Calculations on the reaction O-SiHCl2* + H2 → O-SiH2Cl* + HCl (co-reactant's ligand exchange; following O-H* + SiHCl3 → O-SiHCl2* + HCl; the grafted Si is bonded to one O of the surface) on α-cristobalite SiO2(101) at a hydroxyl coverage of 4.9 nm⁻² (one OH per silanol Si) (1.63 nm² cell) with transition-state theory on r2SCAN+rVV10 (remark: this method missed its lab check on barriers) yield a lg(r/s⁻¹) per vacant site for reaction from the gas phase at 100 °C and 1 Torr of -23.5, a lg(r/s⁻¹) per vacant site for reaction from the gas phase at 200 °C and 1 Torr of -17.7, a lg(r/s⁻¹) per vacant site for reaction from the gas phase at 300 °C and 1 Torr of -13.9 and a lg(r/s⁻¹) per vacant site for reaction from the gas phase at 400 °C and 1 Torr of -11.2.